First-principles data

We ran r²SCAN on rhombohedral Sc4RuPd2In (R-3m) (remark: metallic, and in good metals electrons carry most of the heat) and found that its Pugh's ductility index (B/G) is 2.91, its vl is 4.84 km/s, its transverse sound velocity is 2.35 km/s, its vm is 2.64 km/s, its Debye temperature θD is 297 K and its minimum lattice thermal conductivity is 0.76 W/m·K.

When RhPt (C2/m) is calculated with r²SCAN, the worst-axis resistivity scaling figure of merit ρ0 × λ is 4.84 ×10⁻¹⁶ Ω m².

We ran r2SCAN with spin–orbit coupling on Sr2MgCl6 (P21/c) and found that its r2SCAN band gap with spin-orbit coupling is 6.40 eV.

When monoclinic Tl3Pb2CeTe6 (C2/m) is calculated with r2SCAN+rVV10, the Te-5s N(EF) per eV per Te atom is 0.011 and the Te-5p N(EF) per eV per Te atom is 0.61.